First-principles data

theta-CuAl2 (space group I4/mcm), F interstitial (F_{i}) by r²SCAN -> binding energy (BE) of one additional F atom 3.25 eV, relaxation volume Ω_rel of an interstitial fluorine atom 12.7 Å³, net spin moment change of the simulation cell after inserting one fluorine atom 0.00 μB